First-principles data

Formula & System & Functional & Remark & Internuclear distance of the silicon-chlorine bond [angstrom] & Si–Si(surface) bond distance [angstrom] & Height above the topmost non-hydrogen atom of the adsorbate-free surface [angstrom] \\
\hline
Si0.5Ge0.5(100)-(2×1), with one H on each dimer atom & Si atom (in Cl3Si; bonded to 3 Cl, and to Si of the surface) of the adsorbed product of the step Si-H* + SiCl4 → Si-SiCl3* + HCl, coverage 0.82 per nm² & r²SCAN+rVV10 & one random arrangement of the alloy; the product may have lower forms & 2.05 & 2.32 & 2.2 \\